LAK on r2SCAN geometries run on amorphous InGaZnO4 cooled from the melt at 270 K/ps, O atom (bonded to 3 In and 2 Zn at 2.14 to 2.36 Å), defect-free, quenched sample 7 (remark: such values missed their lab check; a learned potential made the glass) finished: NQCC C_Q for ¹⁷O = 1.72 MHz